Calculated properties

KNa(IO$_{3}$)$_{2}$ (Pc, No. 7); r2SCAN; mass per unit volume: 4.02 g/cm3; decomposition energy ΔE$_{d}$ (compound minus competing phases): 26 meV/atom; crystal binding energy relative to isolated atoms: 3.10 eV/atom
KHfF$_{5}$ (C2/c, No. 15); r2SCAN; mass per unit volume: 4.56 g/cm3; decomposition energy ΔE$_{d}$ (compound minus competing phases): 16 meV/atom; crystal binding energy relative to isolated atoms: 5.50 eV/atom